Simulation summary

## Fe<sub>2</sub>TiO<sub>5</sub> in C2/c
r2SCAN+U results
current spin polarization along the optimal direction: 0.0 %
largest altermagnetic splitting between spin-up and spin-down bands: 0.00 eV
average altermagnetic spin splitting: 0.000 eV
E(lowest non-altermagnetic order) − E(lowest altermagnetic order): -18.4 meV per magnetic atom

## CsCu<sub>4</sub>Sb<sub>2</sub> in R-3m
r2SCAN+rVV10 results
D<sub>calc</sub>: 6.81 g/cm3
energy above the convex hull of competing phases: 34 meV atom⁻¹
cohesive energy (E<sub>coh</sub>): 3.43 eV per atom
DOS(E<sub>F</sub>): 0.24 per eV per atom

## CuMn<sub>2</sub>F<sub>6</sub> in P2
r2SCAN+U results
highest magnetic moment on any atom: 4.30 μB
magnetization: 0.94 T
energy gain of the FM state over the most stable alternative spin configuration: -43 meV per magnetic atom

## PdPtBr<sub>4</sub> in P4<sub>1</sub>
HSE06+D3 results
net magnetic moment μ: 0.00 μB per atom